KLiCdTe2 in P3m1 | HSEsol | calculated band gap: 1.62 eV